Calculations on the recoil ejection of Br from the surface of β-Si3N4(0001) with 6.0 NH2 and 6.0 NH per nm², then modified (NH2 replaced by Br: 0.7 per nm²) (primary knock-on atom Br, 0.28 Å deeper than the outermost atom, 1 Br–Si bond to the slab, directed along the normal toward vacuum, 1.50 nm² cell, 0 K) with r2SCAN yield a d(Br–Si) for the bond to the surface before the kick of 2.29 Å, a q(Br) of the kicked atom (Bader partitioning, before recoil) of -0.73 e and a mean partial charge from Bader analysis on the silicon attached to it before momentum transfer of 2.97 e.